Crystal, Case, Theory, Result
rhombohedral LaAlO3, Re incorporated on the Al sublattice (Re_Al), r²SCAN, Bader charge of the Re atom in charge state -2 1.12 e
rhombohedral Bi2Se3, Re incorporated on the Bi sublattice (Re_Bi), r²SCAN+rVV10, Bader charge of the Re atom in charge state +2 1.11 e; Bader charge of the Re atom in charge state +1 1.08 e